Simulation summary

At the SevenNet-l3i5+D3(BJ) (machine-learned potential) level, a neutral S vacancy (site 3 of 8) in Cd3ZnS4 (Pm) (32-atom cell, from the pure elements) shows a formation enthalpy of 3.11 eV.
According to PET-OMat-S (machine-learned potential), a neutral V_Rh center in tetragonal Al3FeRh2 (P4/mmm) (24-atom supercell, referenced to the pure elements) has a formation enthalpy of 2.38 eV.
At the SCAN+rVV10 level, a neutral V_Se center (site 6 of 6) in a sheet of Hf3S2Se6Zr (36-atom supercell, referenced to the pure elements) (remark: doubtful: it includes the strain energy of another functional's geometry) shows a formation enthalpy of 3.39 eV.
According to DFT (PBEsol), a neutral V_Ta center in cubic Al4ScTa (F-43m) (24-atom supercell, referenced to the pure elements) has a formation enthalpy of 1.69 eV.
At the r2SCAN+D3(BJ)-ATM level, a neutral Au_Mg center (next to 2 Au and 10 Mg) in cubic AuMg7 (Fm-3m) (supercell size: 64 atoms, chemical potential limit: Au-rich) shows a formation enthalpy of -1.24 eV.
According to HSE06 hybrid DFT, a neutral V_I center (site 2 of 2) in triclinic Cl2CuGaI2 (P1) (36-atom supercell, referenced to the pure elements) (remark: doubtful: it includes the strain energy of another functional's geometry) has a formation enthalpy of 2.17 eV.
According to HSE06 hybrid DFT, a neutral V_La center (16-fold site) in cubic Al2La5Ru3 (I213) (40-atom supercell, referenced to the pure elements) (remark: doubtful: it includes the strain energy of another functional's geometry) has a formation enthalpy of 3.13 eV.
According to r2SCAN meta-GGA, a neutral In-on-Al antisite (next to 4 P) in In3Al3P2As4 (P3m1) (48-atom cell, from the pure elements) has a formation enthalpy of 0.49 eV.
At the DFT (PBEsol) level, a neutral V_C center (next to 2 Si and 2 Ti) in orthorhombic C5Si4Ti (Imm2) (50-atom supercell, referenced to the pure elements) shows a formation enthalpy of 1.75 eV.
At the DFT-LDA level, a neutral V_Cd center (site 1 of 6) in trigonal Cd6STe5 (P3m1) (36-atom supercell, referenced to the pure elements) (remark: doubtful: it includes the strain energy of another functional's geometry) shows a formation enthalpy of 2.80 eV.
According to PET-MAD-S 1.6 (machine-learned potential), a neutral V_Zr center (4-fold site) in tetragonal Ge4TaZr5 (P4/m) (30-atom supercell, referenced to the pure elements) has a formation enthalpy of 2.48 eV.
According to r2SCAN meta-GGA, a neutral Mg_i center in rhombohedral Au2InMg4 (R-3m) (28-atom supercell, referenced to the pure elements) has a formation enthalpy of 0.10 eV.
According to HSE06 hybrid DFT, a neutral V_Cd center (site 2 of 2) in monoclinic Cd4HfO8Sn (P2/m) (28-atom supercell, referenced to the pure elements) (remark: doubtful: it includes the strain energy of another functional's geometry) has a formation enthalpy of 5.78 eV.
At the DFT (PBEsol) level, a neutral V_Se center (site 2 of 3) in monoclinic Cd4Mg2Se3Te3 (Cm) (36-atom supercell, referenced to the pure elements) shows a formation enthalpy of 3.17 eV.
At the MS-B86bl level, a neutral O_i center in tetragonal Pd9Ta2Te (P4/mmm) (24-atom supercell, referenced to the pure elements) (remark: doubtful: it includes the strain energy of another functional's geometry) shows a formation enthalpy of -0.29 eV.
According to MACE-MPA-0 (machine-learned potential), a neutral V_Pt center (site 1 of 4) in tetragonal Cu2InPt9 (P4/mmm) (24-atom supercell, referenced to the pure elements) has a formation enthalpy of 0.83 eV.
At the DFT (PBEsol) level, a neutral Sc vacancy in Ca2Sc2Sb2P (I4/mmm) (35-atom cell, from the pure elements) shows a formation enthalpy of 1.03 eV.
At the r2SCAN+D4 level, a neutral Sb vacancy in In5As3Sb2 (C2/m) (30-atom cell, from the pure elements) shows a formation enthalpy of 0.12 eV.
According to r2SCAN meta-GGA, a neutral V_P center (site 4 of 4) in orthorhombic GaIn7P8 (Fmm2) (32-atom supercell, referenced to the pure elements) has a formation enthalpy of 2.87 eV.
At the DFT (PBEsol) level, a neutral H_i center in tetragonal CaPb4S5 (I4/m) (40-atom supercell, referenced to the pure elements) (remark: doubtful) shows a formation enthalpy of 1.20 eV.
According to HSE06 hybrid DFT, a neutral V_Te center in tetragonal Cs3RbTe2 (P-4m2) (24-atom supercell, referenced to the pure elements) (remark: doubtful: it includes the strain energy of another functional's geometry) has a formation enthalpy of 3.92 eV.
At the DFT (PBEsol) level, a neutral F_i center in cubic boron nitride (F-43m) (supercell size: 54 atoms, chemical potential limit: B-rich) shows a formation enthalpy of 9.79 eV.
At the r2SCAN+rVV10 level, a neutral B_i center in tetragonal Ge2Ni2Yb (I4/mmm) (25-atom supercell, referenced to the pure elements) shows a formation enthalpy of 1.52 eV.
According to SCAN+rVV10, a neutral V_Nb center (next to 1 Ge, 4 Nb, 4 Ni and 4 Si) in tetragonal GeNb2Ni2Si (P4mm) (24-atom supercell, referenced to the pure elements) (remark: doubtful: it includes the strain energy of another functional's geometry) has a formation enthalpy of 3.47 eV.